Computed values

Within r²SCAN, the Al-Ti complex formed by replacing two Cu atoms with one Al and one Ti in copper [#225] (cell with 108 lattice sites, actual separation 3.55 Å, nominal site separation 3.57 Å, 4 mutual host neighbours) is found to have a shortest Ti-Cu distance of 2.57 Å and a displacement of Ti off the lattice site of 0.01 Å.